Computed values

Calculations on the reaction NHN* → NH* + N* on Ru(0001) with rev-vdW-DF2 yield a breaking N–N bond length in the transition state of 1.64 Å, a magnitude of the imaginary vibrational wavenumber at the saddle point, slab kept rigid of 583 1/cm, a net Bader charge of the adsorbate at the transition state of -1.05 e and a ZPE difference between transition state and initial state of -0.07 eV.

With rev-vdW-DF2, we obtain for the surface reaction N2_ads → 2 N_ads at the Co/Si-terminated (100) surface of CoSi a breaking N–N bond length in the transition state of 1.87 Å, a magnitude of the imaginary vibrational wavenumber at the saddle point, slab kept rigid of 412 1/cm, a net Bader charge of the adsorbate at the transition state of -2.54 e and a ZPE difference between transition state and initial state of -0.06 eV.

With rev-vdW-DF2, we obtain for the elementary step N2H4* → 2NH2* on the Ni(111) surface a breaking N–N bond length in the transition state of 2.11 Å, a magnitude of the imaginary vibrational wavenumber at the saddle point, slab kept rigid of 300 1/cm, a net Bader charge of the adsorbate at the transition state of -0.23 e and a ZPE difference between transition state and initial state of -0.15 eV.

Calculations on N2(ads) → 2 N(ads) on Rh(111) covered with 7.9 NH nm⁻² (1.01 nm² cell) with rev-vdW-DF2 (remark: the layer rearranges into a higher form than its reference, and a lower one may exist) yield a breaking N–N bond length in the transition state of 1.85 Å, a magnitude of the imaginary vibrational wavenumber at the saddle point, slab kept rigid of 547 1/cm, a net Bader charge of the adsorbate at the transition state of -1.08 e and a ZPE difference between transition state and initial state of -0.07 eV.

Calculations on N2* → 2 N* on Co(0001) with rev-vdW-DF2 yield a breaking N–N bond length in the transition state of 1.77 Å, a magnitude of the imaginary vibrational wavenumber at the saddle point, slab kept rigid of 498 1/cm, a net Bader charge of the adsorbate at the transition state of -1.36 e and a ZPE difference between transition state and initial state of -0.09 eV.

Calculations on the reaction N2* → 2 N* on Ru/Si-terminated CsCl-type RuSi(110) with rev-vdW-DF2 (remark: a much lower path may exist) yield a breaking N–N bond length in the transition state of 1.84 Å, a magnitude of the imaginary vibrational wavenumber at the saddle point, slab kept rigid of 499 1/cm, a net Bader charge of the adsorbate at the transition state of -2.22 e and a ZPE difference between transition state and initial state of -0.06 eV.

With rev-vdW-DF2, we obtain for the bond scission of adsorbed N2O that gives NO* and N* on copper (111) a breaking N–N bond length in the transition state of 2.27 Å, a magnitude of the imaginary vibrational wavenumber at the saddle point, slab kept rigid of 49 1/cm, a net Bader charge of the adsorbate at the transition state of -1.00 e and a ZPE difference between transition state and initial state of -0.07 eV.

With rev-vdW-DF2, we obtain for the elementary step NHNH* → 2NH* on the W(110) surface a breaking N–N bond length in the transition state of 1.77 Å, a magnitude of the imaginary vibrational wavenumber at the saddle point, slab kept rigid of 543 1/cm, a net Bader charge of the adsorbate at the transition state of -1.21 e and a ZPE difference between transition state and initial state of -0.07 eV.

With rev-vdW-DF2, we obtain for the reaction N2H4* → 2 NH2* on Ir(111) precovered with 1.9 (MeCp) per nm² (1.61 nm² cell) a breaking N–N bond length in the transition state of 1.81 Å, a magnitude of the imaginary vibrational wavenumber at the saddle point, slab kept rigid of 382 1/cm, a net Bader charge of the adsorbate at the transition state of 0.02 e and a ZPE difference between transition state and initial state of -0.08 eV.

Calculations on the reaction NHNH* → 2 NH* on Mo(111) with rev-vdW-DF2 yield a breaking N–N bond length in the transition state of 1.77 Å, a magnitude of the imaginary vibrational wavenumber at the saddle point, slab kept rigid of 477 1/cm, a net Bader charge of the adsorbate at the transition state of -1.23 e and a ZPE difference between transition state and initial state of -0.08 eV.